Simulation summary

Compound & Space group & Functional & a [Å] & b [Å] & c [Å] & Volumetric mass density [g/cm³] & Average nearest-neighbor distance [Å] \\
\hline
Ga4AsSb3 & Amm2 & GGA-PBEsol & 4.245 & 8.491 & 12.01 & 5.519 & 2.555 \\